DFT results

At the r2SCAN on r2SCAN+rVV10 geometries level, a Ga atom (in C2H6Ga; bonded to 2 C, and to N and Ti of the surface) of the adsorbed product of the step GaMe3 → GaMe2* + Me* on clean TiN(100) (surface coverage 0.86 nm⁻²) (remark: the program warned about the relaxation's electronic state; the product may have lower forms) shows a Ga Bader charge (ground state) of 0.68 e, a Bader charge of Ga with the core hole (hole charge included) of 0.81 e and a change in adsorbate Bader electron population from the ground state to the core-hole state (overestimates electron transfer) of 0.78.
According to r2SCAN, O_P–Si_Ga in zinc-blende gallium phosphide (F-43m) (charge 0, atom: Ga with 1 O at 1.97 Å and 3 P at 2.33 to 2.45 Å, 2.0 Å from the defect) has a net Bader charge on Ga in the ground state of 1.03 e and a defect-induced change in the Bader charge on gallium of 0.23 e.
At the r2SCAN on r2SCAN+rVV10 geometries level, a surface Ga atom (bonded to 3 O, and to N of the adsorbate; 1.1 Å below the adsorbate-free surface's top heavy atom) beside the adsorbed product of the step O-Zr(C5H5)(NMe2)2* + H2O → O-Zr(C5H5)(NMe2)(OH)* + HNMe2 (earlier: ZrCp(NMe2)3 binds at O-H and loses NMe2 as HNMe2) on amorphous InGaZnO4 with 6.9 OH groups/nm² (surface coverage 0.86 nm⁻²) (remark: one small patch, and a learned potential made the glass; the surface is metastable, as it has a lower form; the product may have lower forms) shows a Ga Bader charge (ground state) of 1.83 e and a Bader charge of Ga with the core hole (hole charge included) of 2.20 e.
At the r2SCAN on r2SCAN+rVV10 geometries level, a surface Ga atom (bonded to 5 O, and to F of the adsorbate; 1.6 Å below the adsorbate-free surface's top heavy atom) beside reacted NF3 (split into NO (with O from the slab, with no bond to the surface) and 3 × F (on Ga)) on adsorbate-free β-Ga2O3(010) (surface coverage 0.73 nm⁻²) (remark: the surface is metastable, as it has a lower form; other products may be lower) shows a Ga Bader charge (ground state) of 2.00 e and a Bader charge of Ga with the core hole (hole charge included) of 2.39 e.
At the r2SCAN level, vacancy-mediated Ga diffusion in Ni2Al3 (P-3m1) (substituting for Ni, as a complex with a vacant Ni site) shows a Bader charge on Ga in the most stable configuration of -1.46 e, a m_Ga, lowest-energy state of 0 μB, a relaxation volume in the lowest-energy state of 4.6 Å³, a closest Ga-Al contact in the lowest-energy structure of 2.52 Å and a closest Ga-Ni contact in the lowest-energy structure of 2.59 Å.
According to r2SCAN on r2SCAN+rVV10 geometries, a surface Ga atom (bonded to 3 As, and to O of the adsorbate; 0.4 Å below the adsorbate-free surface's top heavy atom) beside intact adsorbed hexafluoroacetylacetone (enol) on clean GaAs(110) (surface coverage 0.74 nm⁻²) has a Ga Bader charge (ground state) of 0.99 e and a Bader charge of Ga with the core hole (hole charge included) of 1.01 e.
According to r2SCAN, the Ga_Mo defect in MoN (molybdenum mononitride) (Pnma) has a net Bader charge of gallium of 1.66 e, a local magnetic moment on Ga of 0 μB, a relaxation volume of -0.5 Å³ and a d_min(Ga-N) of 2.08 Å.
At the r2SCAN level, Ga_i migration in MoC (molybdenum monocarbide) (P-6m2) shows a Bader charge on Ga in the most stable configuration of 0.44 e, a m_Ga, lowest-energy state of 0 μB, a relaxation volume in the lowest-energy state of 16.2 Å³, a closest Ga-C contact in the lowest-energy structure of 1.87 Å and a closest Ga-Mo contact in the lowest-energy structure of 2.34 Å.